wurtzite AlN (P63mc), Mg on Al's site next to Mg on Al's site, in its lowest form at each charge / DFT-HSE06 (remark: not checked against measurements) / ΔE^f (q = -1, E_F = E_v, hydrostatic, ΔV/V_0 = -1.5%) 197 meV / ΔE^f (q = -1, E_F = E_v, hydrostatic, ΔV/V_0 = +1.5%) -199 meV / formation enthalpy change of the defect in charge state -1 with -2% equibiaxial strain in the (001) plane, Fermi energy at the valence-band edge 704 meV / formation enthalpy change of the defect in charge state -1 with +2% equibiaxial strain in the (001) plane, Fermi energy at the valence-band edge -761 meV / formation energy at -1% strain under [100] uniaxial stress relative to the unstrained crystal, charge state -1, energetically most favourable orientation, Fermi level at the valence band maximum 129 meV / formation energy at +1% strain under [100] uniaxial stress relative to the unstrained crystal, charge state -1, energetically most favourable orientation, Fermi level at the valence band maximum -140 meV